Ga3P2As (No. 119), (100) facet, 3.9 Å slab by MS2 -> ionisation energy 5.5 eV
Tl6TeO6 (No. 148), (0001) facet, 3.7 Å slab by r2SCAN -> E_vac − E_CBM 1.8 eV
CaF2-type CoSi2, antimony-for-silicon substitution (Sb_{Si}), 1/16 substitution by optB88-vdW (remark: doubtful: it includes the strain energy of another functional's geometry) -> substitutional energy 1.6 eV
Ag2Se (No. 63) by HSE06@PBE -> calculated energy gap 1.3 eV [lab value: Ag2Se (orthorhombic, P212121): band gap = 0.15 eV]
TiHfS4 (No. 10) by r2SCAN+D3(BJ) -> calculated energy gap 0.6 eV
TaNb4C2N3 (No. 6) by LDA (remark: doubtful: it includes the strain energy of another functional's geometry) -> ΔE_mix vs. Amm2 Nb4TaN5 and Amm2 Nb4TaC5 -37.20 meV per atom
Zn2SrBaO2S2 (No. 38), (010) facet, 7.7 Å slab by PBEsol -> mean nearest-neighbour distance 2.184 angstrom, film thickness t from the outermost nuclear positions 5.955 angstrom, minimum nearest-neighbour distance 1.842 angstrom
In2Sc5YN8 (No. 160), sulfur-for-nitrogen substitution (S_{N}) (site 7 of 8), 1/24 substitution by r2SCAN+D3(BJ)-ATM (remark: doubtful: it includes the strain energy of another functional's geometry) -> substitutional energy 0.8 eV